First-principles data

When the first intermediate in the aqueous oxidation of the Ge-Si bond of Ge(SiH3)(OH)2-SiH3 (a cluster model of SiGe) by HO2⁻ (1 further explicit water, etchant at 1 mol/L, multistep oxidation; at this point: with the bond whole) is calculated with B3LYP-D4/C-PCM, the internuclear distance of the scissile Ge–Si bond to the leaving group is 2.719 Å.